Simulation summary

When a B_C-V_C pair in zinc blende SiC (3C polytype, charge 0, spin 1/2, about Cs symmetry, nucleus: Si with 2 C at 1.86 to 1.87 Å and 1 B at 1.92 Å, 3.0 Å from the atom with the most spin) is calculated with HSE06 (remark: the isotropic part lacks core polarization), the principal ²⁹Si hyperfine value (smallest in size) is -84.2 MHz, the principal ²⁹Si hyperfine value (middle in size) is -86.5 MHz and the principal ²⁹Si hyperfine value (largest in size) is -124 MHz.